- HfMn (Fd-3m): r²SCAN shear modulus 75 GPa, Young's modulus 180 GPa
- Ba4Pd3Cu (Pmm2): r2SCAN+rVV10 shear modulus 14 GPa, Young's modulus 37 GPa
- hexagonal Fe$_{3}$Zn$_{4}$ (No. 176): r²SCAN shear modulus 54 GPa, Young's modulus 143 GPa
- triclinic Ga$_{24}$OsB$_{7}$N$_{32}$ (No. 1): r²SCAN shear modulus 114 GPa, Young's modulus 287 GPa
- monoclinic Ag$_{7}$Al$_{3}$ (No. 12): r²SCAN shear modulus 30 GPa, Young's modulus 81 GPa
- tetragonal Sr$_{4}$LaSe$_{5}$ (No. 139): r²SCAN shear modulus 32 GPa, Young's modulus 79 GPa
- tetragonal TiFePt$_{2}$ (No. 123): r²SCAN shear modulus 113 GPa, Young's modulus 288 GPa
- monoclinic HfTi$_{5}$N$_{5}$ (No. 12): r²SCAN shear modulus 142 GPa, Young's modulus 357 GPa
- cubic HoIn (No. 221): GGA-PBEsol shear modulus 23 GPa, Young's modulus 62 GPa
- monoclinic Bi$_{4}$SeS$_{5}$ (No. 12): r2SCAN+rVV10 shear modulus 20 GPa, Young's modulus 49 GPa
- La8Ge5Bi (I-4): r²SCAN shear modulus 29 GPa, Young's modulus 73 GPa
- CaGeN2 (I-42d): r²SCAN shear modulus 55 GPa, Young's modulus 144 GPa
- trigonal Ti$_{6}$CO$_{2}$ (No. 162): r²SCAN shear modulus 80 GPa, Young's modulus 212 GPa
- rhombohedral InTeS$_{2}$ (No. 166): r2SCAN+rVV10 shear modulus 10 GPa, Young's modulus 29 GPa
- monoclinic Ba$_{2}$GeSb$_{2}$ (No. 14): r2SCAN+rVV10 shear modulus 20 GPa, Young's modulus 51 GPa
- tetragonal Nd$_{4}$As$_{3}$S (No. 139): r2SCAN+rVV10 shear modulus 54 GPa, Young's modulus 133 GPa
- cubic ScNi$_{4}$Au (No. 216): r²SCAN shear modulus 85 GPa, Young's modulus 219 GPa
- orthorhombic Zr$_{3}$BN (No. 63): r²SCAN shear modulus 92 GPa, Young's modulus 236 GPa
- orthorhombic PbSnO$_{2}$ (No. 59): r2SCAN+rVV10 shear modulus 9 GPa, Young's modulus 25 GPa
- rhombohedral Ca$_{3}$Bi$_{2}$Te$_{6}$ (No. 166): r²SCAN shear modulus 17 GPa, Young's modulus 41 GPa
- tetragonal TlHoTe$_{4}$ (No. 125): r2SCAN+rVV10 shear modulus 21 GPa, Young's modulus 53 GPa
- monoclinic Pd$_{4}$PbGeAs$_{2}$ (No. 6): r2SCAN+rVV10 shear modulus 28 GPa, Young's modulus 78 GPa
- Fe13O15 (P-1): r2SCAN+U shear modulus 67 GPa, Young's modulus 175 GPa
- Ba3AuIn (Pnma): r²SCAN shear modulus 6 GPa, Young's modulus 16 GPa